PW91 predicts that La3Se2S [Immm, no. 71] (remark: doubtful: it includes the strain energy of another functional's geometry) has an energy of mixing from LaS and LaSe in the Fm-3m structure of 6.838 meV/atom.